Calculated properties

LaYTa2O8 (P2), +1.2% biaxial strain in the (001) plane by DFT-HSE06 => calculated energy band gap 5.58 eV
Al₂BeTe₃Se (P1, No. 1), uniaxial strain ∥ [100]: +3%, transverse dimensions constant by MGGAC => calculated energy band gap 2.66 eV
HfZr2GeO8 (P-42m) by DFT-r2SCAN => calculated energy band gap 4.38 eV
PtRbCsC₂ (P3m1, No. 156) by HSE12+SOC => calculated energy band gap 1.89 eV